Simulation summary

When a Ga atom (bonded to 4 O; to 5 O without the defect; 2.24 Å from the defect) at an O vacancy holding one H (charge -1; as H on metal; the missing O was bonded to 3 Ga; nearest metals Ga at 1.9 Å, Ga at 2.1 Å, Ga at 2.2 Å, Ga at 3.2 Å and Ga at 3.3 Å) in amorphous In-Ga oxide (In:Ga = 1:5) is calculated with r2SCAN (remark: not checked against measurements; a learned potential made the glass; metals trap two of the electrons, and in HSE06 such forms are almost never as stable as charge +1; without the cell's charged background, about 0.2 eV higher per unit of positive charge; with the core hole its sign may differ), the Ga 1s XPS binding energy shift (initial-state approximation) referenced to the mean of all Ga sites in the defect-free film is -0.09 eV and the defect-induced initial-state shift in the Ga 1s binding energy of the same atom is 0.05 eV.